DFT results

When an O atom (bonded to 2 Ga and 1 Zn; to 3 Ga and 1 Zn without the defect; 3.09 Å from the defect) at an O vacancy holding two H (charge +2; as one H on metal and a hydroxyl; the missing O was bonded to 2 In and 1 Ga; nearest metals Ga at 1.9 Å, In at 2.0 Å, In at 2.3 Å, Ga at 3.3 Å and Zn at 3.6 Å) in amorphous InGaZnO4 (cooled at 3 K/ps) is calculated with LAK on r2SCAN geometries (remark: such values missed their lab check; a learned potential made the glass), the ¹⁷O quadrupolar coupling constant C_Q is 3.56 MHz.